Simulation summary

PBEsol run on stannous sulfide (SnS) (Pnma), (010) surface plane, 8.1 Å film finished: surface energy = 0.43 J m⁻²
PBEsol run on Cs2NaCl3 (P-3m1), neutral chlorine monovacancy (3-fold site), 24-atom cell (remark: doubtful: the moment doesn't fit the electron count, so bands are partly filled on this k-mesh) finished: total spin magnetic moment of the cell = 0.889 μ_B, largest atomic spin magnetic moment = 0.010 μ_B